At the AM05 level, Hf4GeC2Bi(11-20) (P-6m2) (6.7 Å film) (remark: doubtful: it includes the strain energy of another functional's geometry) shows a surface energy of 2.08 J/m2.
At the PET-OMAD-S (machine-learned potential) level, Al3In2NAs3Sb (Cm) shows a formation energy of -0.25 eV per atom.
At the r2SCAN level, Sb substituting for Sn in MgTi4SnC2 (P-6m2) (1 in 4) shows an electronic DOS in a window of about ±0.4 eV centered on the Fermi energy of 0.535 states/eV per atom.
At the r2SCAN level, a neutral P-site vacancy (V_{P}) in YRh5SnP2 (P4/mmm) (36-atom cell) shows an electronic DOS in a window of about ±0.4 eV centered on the Fermi energy of 0.505 states/eV per atom.